ordered InSbS1.5Se1.5 (space group R3m), -1% (0001) biaxial strain by r2SCAN+D3(BJ) => out-of-plane strain ε_⊥ for the (0001) orientation 0.993 %